{"compound": "In-Ga-Zn oxide (amorphous, 1:3:2 metal atomic ratio)", "system": "O vacancy (charge +1; the missing O was bonded to 2 Ga and 1 Zn; nearest metals Ga at 1.9 Å, Ga at 1.9 Å, Zn at 2.8 Å, Ga at 3.2 Å and Ga at 3.3 Å)", "method": "HSE", "remark": "not checked against measurements; a learned potential made the glass", "energy relative to the mean of the two neighbouring charge states (positive if this form is never stable) [eV]": 1.43}
{"compound": "N2O adsorbed on the bare (111) facet of Cu", "system": "coverage 1.14 per nm², reacted: split into N2 (on Cu) and O (on Cu), 1 N-O bond opened", "method": "r2SCAN+rVV10", "remark": "this method missed its lab check; other products may be lower", "reactive adsorption energy from the gas (negative if exothermic) [eV]": -2.55}